First-principles data

DFT (PBEsol) predicts that yttrium scandium tantalum oxide (YScTa2O8) (space group P2) (remark: doubtful) has an electron effective mass of 1.75 m0. DFT (PBE) predicts that HfSnGe4Si2O16 (space group Cm) has an electron effective mass of 0.27 m0. DFT (PBE) predicts that lanthanum niobium oxide (La3NbO7) (space group Cmcm) (remark: doubtful) has an electron effective mass of 1.48 m0. r2SCAN meta-GGA predicts that K2NaSbS4 (space group I-42m) (remark: doubtful) has an electron effective mass of 0.98 m0. RPBE predicts that thallium indium gallium selenide (Tl2InGaSe4) (space group I-42m) has an electron effective mass of 0.39 m0. PBEsol+D3 predicts that a sheet of Sn3Se2S4 (space group P-1) (2-layer-thick film) (remark: doubtful) has an electron effective mass of 0.34 m0. optB88-vdW predicts that Cd2In3AlO8 (space group R-3m) has an electron effective mass of 0.19 m0. rev-vdW-DF2 predicts that manganese titanium iodide (MnTiI6) (space group R3) (remark: doubtful: the gap is so narrow that the bands may be inverted) has an electron effective mass of 0.78 m0. DFT (PBEsol) gives Sn3Si5GeC9 (space group P31m) an electron effective mass of 0.31 m0. DFT-LDA predicts that yttrium scandium indium nitride (Y2Sc2InN5) (space group C2/m) has an electron effective mass of 0.34 m0. PBE+D3(BJ) predicts that a sheet of Sb2STe2 (space group R3m) (1 layer) has an electron effective mass of 0.12 m0. DFT (PBE) predicts that calcium rhodium oxide (CaRh2O4) (space group Fd-3m) has an electron effective mass of 1.02 m0.